{"formula": "ordered Mg0.5Hg1.5SO", "sg": "P3m1", "xc": "PBE", "remark": "doubtful: the cell and its end members may not have kept one structure", "enthalpy of mixing ΔH_mix from the P3m1 end members MgHg3O4 and MgHg3S4 [meV per atom]": 74.90}